Simulation summary

Within ωB97M-V/SMD//B3LYP-D4 with no outer waters, [Zn(HO₂)₃(H₂O)₂]⁻ in aqueous solution (trigonal bipyramidal, singlet, ligand bound by 3 O, protonated at O ×3; ligand, in any protonation state: peroxide) is found to have a partial charge on Zn from IAO population analysis of 1.54 e, a mean IAO partial charge per coordinated HO₂ of -0.82 e, an average intrinsic atomic orbital (IAO) charge per coordinated water molecule of -0.04 e and a charge of the most positive hydrogen atom in the intrinsic atomic orbital basis of 0.420 e.